Crystal; Symmetry; Case; Theory; Density of states within about 0.4 eV of the Fermi level [states/eV per atom]; Energy relative to the unstrained cell [meV/atom]; Uniaxial stress, positive in tension [GPa]
Ag₁₂Sn₃Sb (silver tin antimonide); #25; uniaxial strain ε = +0.8% along [001]; DFT (PBEsol); 0.260; 0.233; 0.488